DFT results

[HSE06 ΔSCF on r²SCAN geometries] a-InGaZnO4 at a low density of 5.53 g/cm³, Ga atom (neighbours O at 1.76, 1.82 and 1.94 Å; H at 1.72 Å; nearest metal Zn at 3.03 Å; 1.72 Å from the defect) at an O vacancy holding one H (charge +1; as H on metal; the missing O was bonded to 1 In and 2 Ga; nearest metals Ga at 1.8 Å, Ga at 1.8 Å, In at 2.2 Å, Zn at 3.4 Å and In at 3.4 Å) (remark: not checked against measurements; a learned potential made the glass; without the cell's charged background, about 0.2 eV higher per unit of positive charge): core-electron binding energy shift ΔCEBE of Ga 2p from the Ga mean in the defect-free film = 0.74 eV
[r²SCAN ΔSCF] monoclinic Ga2O3, vacancy–vacancy complex (V_O–V_O), charge 0, on the O site with 3 Ga at 1.84 to 1.94 Å, atom: Ga with 3 O at 1.89 to 1.93 Å and 1 Ga at 2.49 Å, 1.6 Å from the defect (remark: such values missed their lab check, which had only other elements): ΔEB(Ga 2p) relative to the same site in the perfect lattice = -0.33 eV, ΔEB(Ga 2p) relative to the perfect-crystal Ga site average = -0.29 eV, initial-state contribution to the Ga 2p core-level shift relative to the same site in the perfect crystal = 0.14 eV, final-state term of the Ga 2p CLS (referenced to the equivalent site in the defect-free bulk) = -0.47 eV